r²SCAN predicts that orthorhombic Pd4SnSi (space group Pnma) has a nearest-neighbour Pd–Si distance of 2.43 Å and a nearest-neighbour Pd–Sn distance of 2.60 Å.